Simulation summary

* gas-phase dissociative ionization e⁻ + SeCl(OMe) → Se(OMe)⁺ + Cl + 2 e⁻: CCSD(T)//ωB97X-D3(BJ) (remark: not checked against measurements) thermochemical threshold E_th(0 K) 11.36 eV
* gas-phase electron-impact dissociative ionization e + SnCl2I → SnClI⁺ + Cl + 2e: CCSD(T)//ωB97X-D3(BJ) (remark: not checked against measurements) thermochemical threshold E_th(0 K) 11.17 eV